DFT results

Formula & Symmetry & Case & Theory & Remark & Result \\
\hline
AuCN & R3m & - & MACE-MPA-0+D3(BJ) (machine-learned potential) & - & c11 10.59 GPa; c12 13.85 GPa; c13 9.11 GPa; c33 551.4 GPa; c44 -4.64 GPa \\
AgNb2 & I4/mmm & - & MACE-MPA-0 (machine-learned potential) & - & c11 273.5 GPa; c12 118.2 GPa; c13 102.0 GPa; c33 195.9 GPa; c44 70.12 GPa \\
PtCuMnMg & F-43m & - & MACE-MPA-0 (machine-learned potential) & not the ground state & c11 113.9 GPa; c12 118.3 GPa; c44 82.67 GPa \\
Ag2TiF6 & P-31m & - & GGA-PBEsol & doubtful: the cell is unstable against strain in DFT & c11 64.93 GPa; c12 55.12 GPa; c13 65.87 GPa; c33 90.18 GPa; c44 3.90 GPa \\
Ir5Ni2Si2Ge2 & P3m1 & - & PET-OMat-S (machine-learned potential) & - & c11 253.4 GPa; c12 257.7 GPa; c13 158.8 GPa; c33 256.4 GPa; c44 -196.9 GPa \\
elpasolite-type AgKCs2F6 & - & - & GGA-PBEsol & doubtful: the cell is unstable against strain in DFT & c11 -31.96 GPa; c12 67.85 GPa; c44 10.12 GPa \\
indium(I) selenide & Pn-3m & - & CHGNet 0.3.0 (machine-learned potential) & - & c11 13.62 GPa; c12 16.53 GPa; c44 -2.82 GPa \\
germanium monoxide & P63mc & - & rev-vdW-DF2 & doubtful: the cell is unstable against strain in DFT & c11 38.40 GPa; c12 76.33 GPa; c13 8.35 GPa; c33 30.16 GPa; c44 10.15 GPa \\
Fe2CuNb3 & P4/mmm & - & SevenNet-l3i5 (machine-learned potential) & doubtful: it relaxed to a cell whose proportions differ from the given one's by over 8% & c11 221.1 GPa; c12 189.6 GPa; c13 171.6 GPa; c33 207.7 GPa; c44 -9.16 GPa \\
AgI3 & R-3m & - & GGA-PBEsol & - & c11 26.07 GPa; c12 15.34 GPa; c13 25.17 GPa; c33 100.9 GPa; c44 -2.51 GPa \\
CaSc2Te4 & I422 & on the lattice of CaAl2Te4 & r2SCAN meta-GGA & - & c11 19.64 GPa; c12 37.25 GPa; c13 25.97 GPa; c33 114.1 GPa; c44 -18.62 GPa \\
Os6BSi2 & P-62m & - & PET-OMat-S (machine-learned potential) & doubtful: the cell is unstable against strain in DFT & c11 266.0 GPa; c12 467.1 GPa; c13 198.4 GPa; c33 568.7 GPa; c44 120.9 GPa \\
InMnZr2 & P4/mmm & - & vdW-DF2 & - & c11 183.0 GPa; c12 50.48 GPa; c13 74.71 GPa; c33 95.85 GPa; Poisson's ratio (Voigt–Reuss–Hill average) 0.332; longitudinal sound velocity v_l (polycrystalline) 4.434 km/s \\
TaHfF6 & Fm-3m & - & r2SCAN meta-GGA & doubtful: the cell is unstable against strain in DFT & c11 269.6 GPa; c12 23.01 GPa; c44 -20.13 GPa \\
germanium ditelluride & I-42d & - & PET-MAD-S 1.6 (machine-learned potential) & doubtful: it relaxed to a cell whose proportions differ from the given one's by over 8% & c11 24.64 GPa; c12 0.40 GPa; c13 21.43 GPa; c33 22.26 GPa; c44 11.01 GPa \\
K2TeO4 & I4/mmm & on the lattice of Rb2TeO4 & SevenNet-0 (machine-learned potential) & - & c11 124.0 GPa; c12 3.02 GPa; c13 -2.16 GPa; c33 -2.55 GPa; c44 19.98 GPa \\
Lu2AsO2 & I4/mmm & - & SevenNet-0 (machine-learned potential) & - & c11 106.4 GPa; c12 69.84 GPa; c13 11.74 GPa; c33 71.59 GPa; c44 0.03 GPa \\
YAuTe2 & P-3m1 & on the lattice of YAgTe2 & GGA-PBEsol & - & c11 83.83 GPa; c12 43.12 GPa; c13 48.71 GPa; c33 105.0 GPa; c44 2.85 GPa \\
Ga7N2P2Sb3 & R3m & - & PET-OMat-S (machine-learned potential) & - & c11 53.34 GPa; c12 63.33 GPa; c13 45.41 GPa; c33 123.3 GPa; c44 20.78 GPa \\
PbNa2SiSe4 & I-42m & - & GGA-PBEsol & doubtful: the cell is unstable against strain in DFT & c11 39.74 GPa; c12 31.74 GPa; c13 22.98 GPa; c33 31.71 GPa; c44 5.81 GPa \\
GaAgLa2 & Fm-3m & cell parameters taken from La2AgSi & PET-OMAD-S (machine-learned potential) & - & c11 60.70 GPa; c12 62.37 GPa; c44 22.35 GPa \\
ReTi8 & I4/mmm & - & PET-OMat-S (machine-learned potential) & doubtful: the cell is unstable against strain in DFT & c11 -251.9 GPa; c12 479.5 GPa; c13 92.02 GPa; c33 159.8 GPa; c44 39.25 GPa \\
TiZrN2H2 & P4mm & - & MACE-MPA-0 (machine-learned potential) & - & c11 165.7 GPa; c12 188.4 GPa; c13 29.76 GPa; c33 210.8 GPa; c44 -23.06 GPa \\
In2Al2NP3 & P3m1 & - & r2SCAN meta-GGA & doubtful: the cell is unstable against strain in DFT & c11 50.18 GPa; c12 141.3 GPa; c13 53.34 GPa; c33 188.8 GPa; c44 31.48 GPa \\